Q: What does PBE give for cubic Pb2ScAsO6 (Fm-3m)?
A: The E_form is -1.72 eV per atom.

Task: estimate the LAK result for ZrPdTe2S2 (P2/m) (remark: doubtful: it includes the strain energy of another functional's geometry).
Answer: E_form -0.67 eV per atom